Simulation summary

Within r2SCAN+rVV10, a (11-20)-oriented surface of trigonal La6Ag2Zn (#164) (10.9 Å slab) is found to have a DOS within ~0.2 eV of EF of 1.125 states/eV per atom.
Within HISS, a (101)-oriented surface of tetragonal SrGa6 (#125) (11.9 Å slab) is found to have a DOS within ~0.2 eV of EF of 0.263 states/eV per atom.
The (100) surface of AuIn8 (I4/mmm) (9.8 Å film) was studied in HISS, where its DOS within ~0.2 eV of EF equals 0.306 states/eV per atom.
A (101)-oriented surface of tetragonal BaMgAu (#129) (15.9 Å slab) was studied in GGA-PBEsol, where its DOS within ~0.2 eV of EF equals 0.734 states/eV per atom.
A film with its surfaces parallel to the (001) planes of AlSn4 (≈13 Å thick, Sn → Ge substitution at the outermost Sn sites) was studied in r²SCAN, where its DOS within ~0.2 eV of EF equals 0.455 states/eV per atom.
A (100)-oriented surface of tetragonal TiFePt2 (#139) (5.8 Å slab) was studied in WC (remark: doubtful), where its DOS within ~0.2 eV of EF equals 0.924 states/eV per atom, its electron spin polarization in an energy window around EF equals -35.00 % and its maximum site-projected spin moment equals 3.081 μB.
A (0001)-oriented surface of hexagonal Mg3YZn3 (#176) (9.1 Å slab) was studied in r²SCAN (remark: doubtful), where its DOS within ~0.2 eV of EF equals 0.641 states/eV per atom.
A film with its surfaces parallel to the (101) planes of Ti2Pd (~12 Å thick) was studied in GGA-PBEsol, where its DOS within ~0.2 eV of EF equals 0.994 states/eV per atom.